First-principles data

Within DFT-r2SCAN, NbCr₄Al₈ [No. 139] is found to have a density of 4.39 g/cm³, an energy above competing phases of 154 meV/atom, a cohesive energy of 3.93 eV/atom and a states at Fermi level of 0.38 per eV per atom.
CuW₂O₆ [No. 99] was studied in DFT-r2SCAN, where its density equals 7.05 g/cm³, its energy above competing phases equals 52 meV/atom, its cohesive energy equals 6.10 eV/atom and its states at Fermi level equals 0.07 per eV per atom.
BaFe(AsO₄)₂ [No. 12] was studied in r2SCAN+U, where its density equals 4.60 g/cm³ and its energy above competing phases equals 65 meV/atom.
Within DFT-r2SCAN, TiAg₇ [No. 225] is found to have a density of 9.52 g/cm³, an energy above competing phases of 133 meV/atom, a cohesive energy of 2.98 eV/atom and a states at Fermi level of 0.44 per eV per atom.
Sc₄C₃ [No. 166] was studied in DFT-r2SCAN, where its density equals 3.53 g/cm³, its energy above competing phases equals 124 meV/atom and its cohesive energy equals 6.08 eV/atom.
As measured, Ca5Si6O16(OH)2(H2O)5 (clinotobermorite) has a density of 2.69 g/cm³ (single crystal, calculated from X-ray cell). Within r2SCAN+rVV10, Ca5Si6O17·6H2O [Cm] is found to have a density of 2.68 g/cm³, an energy above competing phases of 33 meV/atom and a cohesive energy of 5.30 eV/atom.
Ge₅OSe₄ [No. 147] was studied in r2SCAN+rVV10, where its density equals 5.16 g/cm³, its energy above competing phases equals 98 meV/atom, its cohesive energy equals 3.78 eV/atom and its states at Fermi level equals 0.12 per eV per atom.
NaCaCuCl₄ [No. 62] was studied in DFT-r2SCAN, where its density equals 2.63 g/cm³ and its cohesive energy equals 3.68 eV/atom.
BaP₃ [No. 12] was studied in DFT-r2SCAN, where its density equals 3.58 g/cm³, its energy above competing phases equals 65 meV/atom and its cohesive energy equals 3.82 eV/atom.
Within DFT-r2SCAN, ZrOs₃ [No. 221] is found to have a density of 17.63 g/cm³, an energy above competing phases of 299 meV/atom, a cohesive energy of 7.53 eV/atom and a states at Fermi level of 1.15 per eV per atom.
Within r2SCAN+U, Ti₆VTc₃O₂₀ [No. 109] is found to have a density of 4.98 g/cm³.
Within r2SCAN+U, Ni2ZrO5 [P1] is found to have a density of 5.66 g/cm³ and an energy above competing phases of 172 meV/atom.
CaCuVOF₆ [No. 46] was studied in DFT-r2SCAN, where its density equals 3.31 g/cm³, its energy above competing phases equals 76 meV/atom, its cohesive energy equals 4.85 eV/atom and its states at Fermi level equals 0.13 per eV per atom.
Within DFT-r2SCAN, TbTiTaN₄ [No. 14] is found to have a density of 9.19 g/cm³, an energy above competing phases of -3 meV/atom and a states at Fermi level of 0.02 per eV per atom.
Within DFT-r2SCAN, Sc₂Zr₂Ta₇C₉ [No. 166] is found to have a density of 10.92 g/cm³, an energy above competing phases of 4 meV/atom, a cohesive energy of 8.01 eV/atom and a states at Fermi level of 0.16 per eV per atom.
Within r2SCAN+rVV10, GeTa₂O₇ [No. 14] is found to have a density of 8.26 g/cm³, an energy above competing phases of 30 meV/atom and a cohesive energy of 6.80 eV/atom.
Within DFT-r2SCAN, SrTaVO₆ [No. 14] is found to have a density of 5.39 g/cm³ and a cohesive energy of 6.56 eV/atom.
Within DFT-r2SCAN, ordered FeSn₀.₅Ge₀.₅ [No. 156] is found to have a density of 6.59 g/cm³, an energy above competing phases of 66 meV/atom, a cohesive energy of 4.10 eV/atom and a states at Fermi level of 0.38 per eV per atom.
Al₂Hf₃N₅ [No. 194] was studied in DFT-r2SCAN, where its density equals 9.36 g/cm³, its energy above competing phases equals 382 meV/atom, its cohesive energy equals 6.44 eV/atom and its states at Fermi level equals 0.19 per eV per atom.
Within DFT-HSE06, Zn4CoMnGe3Te9 [Cm] is found to have a density of 5.55 g/cm³ and an energy above competing phases of 38 meV/atom.
YBiHfO₅ [No. 14] was studied in r2SCAN+rVV10, where its density equals 8.41 g/cm³, its energy above competing phases equals 58 meV/atom and its cohesive energy equals 6.54 eV/atom.
CuCoIn2Se5 [Pm] was studied in r2SCAN+rVV10, where its density equals 5.74 g/cm³, its cohesive energy equals 3.55 eV/atom and its states at Fermi level equals 0.374 per eV per atom.
Au2SbO3 [P-31m] was studied in r2SCAN+rVV10, where its density equals 10.41 g/cm³, its energy above competing phases equals 204 meV/atom, its cohesive energy equals 3.85 eV/atom and its states at Fermi level equals 0.29 per eV per atom.
In experiments on HfO2 (phase not stated), the density is 10.108 g/cm³ (X-ray diffraction) and the cohesive energy is 7.815 eV per atom (heats of formation). HfO₂ [No. 11] was studied in r2SCAN+rVV10, where its density equals 10.17 g/cm³ and its cohesive energy equals 7.96 eV/atom.
Within DFT-r2SCAN, Y₂Mg₄C₃Se [No. 11] is found to have a density of 3.39 g/cm³, an energy above competing phases of 153 meV/atom, a cohesive energy of 4.46 eV/atom and a states at Fermi level of 0.31 per eV per atom.
ScTa₃N₆ [No. 206] was studied in DFT-r2SCAN, where its density equals 9.52 g/cm³, its energy above competing phases equals -1 meV/atom and its cohesive energy equals 7.12 eV/atom.
CrTiNb₈O₇ [No. 123] was studied in DFT-PBEsol, where its density equals 7.45 g/cm³, its energy above competing phases equals 94 meV/atom and its states at Fermi level equals 0.61 per eV per atom.
In the lab, CaSi2B2O8 (danburite, Pnma) shows a density of 3 g/cm³ (298 K, specific gravity). Within DFT-r2SCAN, CaSi₂B₂O₈ [No. 2] is found to have a density of 3.77 g/cm³, an energy above competing phases of 159 meV/atom and a cohesive energy of 6.41 eV/atom.
PAt₃O₄ [No. 2] was studied in r2SCAN+rVV10, where its density equals 6.47 g/cm³ and its energy above competing phases equals -80 meV/atom.
Within r2SCAN+U, Co₂GeO₅ [No. 155] is found to have a density of 5.12 g/cm³ and an energy above competing phases of 77 meV/atom.
Within r2SCAN+rVV10, AlC [R-3m] is found to have a density of 2.83 g/cm³, an energy above competing phases of 67 meV/atom and a cohesive energy of 5.86 eV/atom.
Within DFT-r2SCAN, Ge₃WN₆ [No. 4] is found to have a density of 5.67 g/cm³, an energy above competing phases of 189 meV/atom and a cohesive energy of 4.90 eV/atom.